Computed values

## tetragonal Nb5Se4 (100) deposited on orthorhombic SiS2 (100)
r2SCAN+rVV10 results
remark: this method failed a lab check: work of separation
interface separation energy: 0.338 J m-2

## monoclinic Y2MoO6 (100) deposited on cubic BaTe (100)
r2SCAN+rVV10 results
interface separation energy: 0.801 J m-2
smallest cross-interface atomic separation: 2.57 angstrom
dipole potential step across the interface: 0.348 eV